Simulation summary

| Compound | Theory | Remark | Barrier height from the adsorbed reactant to the transition state [eV] |
|---|---|---|---|
| reaction Rh(CH2CHCHCH2)(Cp)* → Rh(CH2CHCCH2)(Cp)* + H* on Rh(111) | RPBE//rev-vdW-DF2 | an adsorbate's ring lies on the surface, and has nearly left its metal | 0.89 |